Computed values

Q: What does mTASK give for Ca2SnBiO6 (#146)?
A: The DOS within ~0.2 eV of EF is 0.228 states/eV per atom.

Q: What does HISS give for Ni5Cu (#187)?
A: The DOS within ~0.2 eV of EF is 0.205 states/eV per atom, the spin polarisation of the electronic states near the Fermi level is 0.36 % and the largest atomic spin magnetic moment is 1.060 μ_B.

Task: estimate the mBEEF result for Hf3Zr3PtSb2 (#189).
Answer: DOS within ~0.2 eV of EF 0.624 states/eV per atom

Q: What does LDA give for TaW2S2Se4 (#156)?
A: The DOS within ~0.2 eV of EF is 0.466 states/eV per atom.

Task: estimate the MVS result for IrCo2PdSi4 (#47).
Answer: DOS within ~0.2 eV of EF 0.513 states/eV per atom

Task: estimate the PBEsol result for W4Ir2PtAg (#25).
Answer: DOS within ~0.2 eV of EF 0.530 states/eV per atom

Task: estimate the v2-sregTM result for CrMoO3 (#167).
Answer: DOS within ~0.2 eV of EF 0.844 states/eV per atom, spin polarisation of the electronic states near the Fermi level 11.73 % and largest atomic spin magnetic moment 3.428 μ_B

Q: What does r²SCAN+SOC give for SrPdCuAsSb (#129) (remark: doubtful)?
A: The DOS within ~0.2 eV of EF is 0.386 states/eV per atom.

Task: estimate the PBEsol result for Ru2Ta2C3 (#12).
Answer: DOS within ~0.2 eV of EF 0.350 states/eV per atom, Hill shear modulus 124.6 GPa, VRH-averaged elastic modulus E 321.9 GPa, VRH Poisson's ratio 0.292, polycrystalline longitudinal elastic wave velocity vl 5.879 km s⁻¹ and polycrystalline transverse sound velocity 3.186 km s⁻¹

Task: estimate the optB86b-vdW result for V7Cu (#139).
Answer: DOS within ~0.2 eV of EF 1.244 states/eV per atom

Task: estimate the HSE12 result for delta-SnAu (P63/mmc).
Answer: DOS within ~0.2 eV of EF 0.276 states/eV per atom and ⟨vF⟩ 13.88 10⁵ m/s

Task: estimate the HSE06 result for Mg2SnHg2S5 (#160) (at 8 GPa).
Answer: DOS within ~0.2 eV of EF 0.116 states/eV per atom

Task: estimate the r²SCAN result for Ba2Pt4In3Ga (P-4m2) (remark: doubtful).
Answer: DOS within ~0.2 eV of EF 0.591 states/eV per atom

Q: What does rSCAN give for WNiP (#189) (-3.6% uniaxial deformation along [0001], cell otherwise fixed)?
A: The DOS within ~0.2 eV of EF is 0.641 states/eV per atom.

Q: What does SCAN+rVV10 give for ZrTiVN3 (#156) ((11-20) in-plane biaxial strain of -1.5%)?
A: The DOS within ~0.2 eV of EF is 0.498 states/eV per atom.

Q: What does PBEsol give for Ni2Co3Cu3Al2 (#6)?
A: The DOS within ~0.2 eV of EF is 1.164 states/eV per atom, the spin polarisation of the electronic states near the Fermi level is -61.34 % and the largest atomic spin magnetic moment is 1.632 μ_B.

Task: estimate the PBEsol+SOC result for SrPtSb (P63/mmc).
Answer: DOS within ~0.2 eV of EF 0.796 states/eV per atom

Task: estimate the PBEsol result for Sr2MgAl3 (#8).
Answer: DOS within ~0.2 eV of EF 0.500 states/eV per atom, Hill shear modulus 26.67 GPa, VRH-averaged elastic modulus E 65.73 GPa, VRH Poisson's ratio 0.232, polycrystalline longitudinal elastic wave velocity vl 5.065 km s⁻¹ and polycrystalline transverse sound velocity 2.991 km s⁻¹

Task: estimate the BLYP result for Co2Al3 (#139) (at 3 GPa).
Answer: DOS within ~0.2 eV of EF 0.453 states/eV per atom, spin polarisation of the electronic states near the Fermi level -3.23 % and largest atomic spin magnetic moment 0.513 μ_B

Q: What does LDA (VWN) give for MnFeGe (#59)?
A: The DOS within ~0.2 eV of EF is 0.660 states/eV per atom, the spin polarisation of the electronic states near the Fermi level is -39.86 % and the largest atomic spin magnetic moment is 2.566 μ_B.

Q: What does r²SCAN give for Sc4Ti2N (#139)?
A: The DOS within ~0.2 eV of EF is 0.740 states/eV per atom, the spin polarisation of the electronic states near the Fermi level is -44.13 % and the largest atomic spin magnetic moment is 1.517 μ_B.

Q: What does r²SCAN give for Ba2Mn2Rh2As3P (#5) (at 1.5 GPa)?
A: The DOS within ~0.2 eV of EF is 0.544 states/eV per atom.

Task: estimate the PBEsol result for NbAlMo6 (#123) ((001) in-plane biaxial strain of +4.5%).
Answer: DOS within ~0.2 eV of EF 1.064 states/eV per atom, elastic strain energy 64.42 meV atom⁻¹ and average in-plane stress (tensile positive) 13.67 GPa

Task: estimate the HSEsol result for TiTaCr (#74).
Answer: DOS within ~0.2 eV of EF 0.573 states/eV per atom